Computed values

compound, symmetry, system, theory, remark, surface energy [J/m^2], expt.
GaAlSb2, Cm, "(010) surface, 5.6 Å film", DFT (PBE), -, 0.16, -
zinc blende GaN, #216, "(110) face, 8.0 Å thick film", DFT (PBEsol), -, 1.95, -
AlB2-type TiB₂, #191, "(112̄0) face, 6.0 Å thick film", DFT (PBE), doubtful: it includes the strain energy of another functional's geometry, 4.03, -
rock salt SnSe, #225, "(001) face, 11.9 Å thick film", DFT (PBE), doubtful: it includes the strain energy of another functional's geometry, 0.10, -
orthorhombic RuNbO₄, #65, "(100) face, 9.7 Å thick film", DFT (PBEsol), -, 1.23, -
trigonal Ge₇C, #156, "(112̄0) face, 9.5 Å thick film", DFT (PBEsol), -, 0.53, -
Cs2SnBrCl5, I4mm, "(100) surface, 3.7 Å film", PET-OMat-S (machine-learned potential), -, 0.08, -
cubic CoGe, #221, "(110) face, 6.1 Å thick film", MACE-MPA-0 (machine-learned potential), -, 0.58, -
tetragonal TiAuCu₂, #123, "(110) face, 4.5 Å thick film", DFT (PBEsol), -, 1.47, -
trigonal BaSrZnAs₂, #156, "(112̄0) face, 8.7 Å thick film", PBE+D3(BJ), doubtful: it includes the strain energy of another functional's geometry, 0.51, -
monoclinic GeSiO₄, #14, "(010) face, 8.7 Å thick film", DFT (r2SCAN), -, 1.22, -
WZ InP, -, "(112̄0) face, 8.4 Å thick film", WC, doubtful: it includes the strain energy of another functional's geometry, 0.59, "InP (F-43m): surface energy = 0.86 J/m² ((110) face, fracture surface energy)"
Cu4OS, P-43m, "(110) surface, 6.4 Å film", SevenNet-0 (machine-learned potential), -, 0.55, -
orthorhombic TaNbAsP, #44, "(010) face, 3.4 Å thick film", PW91, doubtful: it includes the strain energy of another functional's geometry, 1.75, -
rhombohedral PbSnSe₂, #166, "(112̄0) face, 4.3 Å thick film", revTPSS, doubtful: it includes the strain energy of another functional's geometry, 0.20, -
monoclinic InNbO₄, -, "(001) face, 10.3 Å thick film", DFT (PBEsol), -, 1.27, -
rhombohedral Sb, -, "(0001) face, 14.7 Å thick film", DFT-LDA, doubtful: it includes the strain energy of another functional's geometry, 0.34, -
trigonal Al₂NP, #156, "(112̄0) face, 5.2 Å thick film", r²SCAN+rVV10, -, 0.93, -
rhombohedral MgRuN₂, #160, "(112̄0) face, 9.8 Å thick film", SevenNet-l3i5 (machine-learned potential), -, 0.59, -
L12 PdNi₃, -, "(111) face, 6.3 Å thick film", AM05, doubtful: it includes the strain energy of another functional's geometry, 2.30, -
trigonal Cd₂SeTe, #156, "(112̄0) face, 11.3 Å thick film", DFT (PBE), -, 0.17, -
tetragonal LiGe, #141, "(001) face, 11.4 Å thick film", DFT (PBE), doubtful: it includes the strain energy of another functional's geometry, 0.43, -
rhombohedral In₂Ga₂AlAs₅, #160, "(112̄0) face, 4.2 Å thick film", PET-OMAD-S (machine-learned potential), -, 0.51, -
hexagonal FeSb, #194, "(101̄0) face, 3.4 Å thick film", DFT (PBEsol), -, 1.20, -
γ-AlH₃, -, "(010) face, 11.0 Å thick film", PET-OMAD-S (machine-learned potential), -, 0.50, -
orthorhombic ZnAsS, #62, "(010) face, 3.7 Å thick film", DFT (r2SCAN), -, 0.34, -
Mo, Im-3m, "(001) surface, 12.6 Å film", DFT (PBEsol), doubtful: it includes the strain energy of another functional's geometry, 3.57, "Mo (Im-3m): mean surface energy = 1.96 J/m² (solid-vapor, at the melting point)"
CsCl-type NiAl, -, "(110) face, 10.1 Å thick film", DFT (PBEsol), -, 1.80, -
cubic NiAg₃, #221, "(111) face, 6.9 Å thick film", PET-OMat-S (machine-learned potential), -, 0.92, -
β-Ge3N4, P63/m, "(0001) surface, 7.7 Å film", PET-OMat-S (machine-learned potential), -, 1.95, -
trigonal NbMo₂, #164, "(101̄0) face, 3.9 Å thick film", MACE-MPA-0 (machine-learned potential), -, 2.68, -
O'3-NaNiO₂, -, "(100) face, 10.0 Å thick film", SevenNet-l3i5 (machine-learned potential), -, 1.06, -